Calculated properties

formula, space group, system, experimental value, method, remark, result
ordered Cd0.5Hg0.5Te, P2_1/c, "freestanding sheet, 1-layer", -, HSE12, -, ionisation energy 6.0 eV
La2WMoC3, Cm, -, -, DFT (r2SCAN), -, lattice parameter along the a axis 12.51 Å; cell parameter along the b axis 3.461 Å; unit cell dimension c 6.012 Å; volumetric mass density 8.521 g/cm^3; mean nearest-neighbor separation 2.217 Å; lattice angle β of the conventional cell 117.3 °
NaMnCl3, R-3, "(10-11) surface, 5.4 Å film", -, DFT (r2SCAN), doubtful: the result may have an error that comes from the set-up or the analysis, max. atomic spin moment ms 4.460 Bohr magnetons
MgHfZrAg, -, "(110) film, about 9 Å thick, with Li for the outermost Ag", -, DFT (PBEsol), -, vacuum work function 3.8 eV
AgGaP2Se6, P-31c, "freestanding sheet, 2-layer", "bulk AgGaP2Se6 (β, trigonal): band gap = 1.91 eV", r2SCAN+D3(BJ), -, computed E_gap 1.1 eV
Ca3Pd2, R-3, -, -, rev-vdW-DF2, -, average DOS within approximately ±0.4 eV of the Fermi level 0.437 states/eV per atom
MgCdS2, Pna21, "(100) surface, 10.6 Å film", -, SCAN, -, computed E_gap 2.7 eV
Cs2NaMnH6, P-3m1, "neutral V_Na center, relative to the pure elements, supercell of 60 atoms", -, DFT (r2SCAN), -, formation enthalpy 1.0 eV
VCr4Al, F-43m, "W_Cr center, substitution level 1/16", -, DFT (r2SCAN), -, substitutional energy 0.5 eV
Ag9Cu, P4/m, "(1 0 1) facet, 10.1 Å thick film", -, rev-vdW-DF2, -, vacuum work function 4.4 eV
tin monoxide (SnO), P2_12_12_1, "(0 1 0) facet, 5.4 Å thick film", "SnO (P4/nmm): ionisation energy = 4.65 eV (film, p-type, measured in air, photoelectron spectroscopy in air)", r2SCAN+D3(BJ)-ATM, -, ionisation energy 5.5 eV
In3Al2N4As, R3m, -, -, PET-MAD-S 1.6 (machine-learned potential), -, volume 16 Å³ per atom
Ti2Ni2Al, P4/mbm, "(1 0 0) facet, 6.7 Å thick film", -, MS-B86bl, doubtful: it includes the strain energy of another functional's geometry, surface energy 2.4 J m-2
Ba2SrMgSi2, Pmc2_1, -, -, hybrid DFT (HSE06), -, computed E_gap 0.5 eV
Fe11Si5, Pm-3m, -, -, MS-B86bl, -, average DOS within approximately ±0.4 eV of the Fermi level 0.609 states/eV per atom; near-EF spin polarization 61.97 %; max. atomic spin moment ms 2.750 Bohr magnetons
GaGe2Bi, I-42d, "(110) surface, 6.4 Å film", -, HSEsol, doubtful: it includes the strain energy of another functional's geometry, surface energy 0.7 J m-2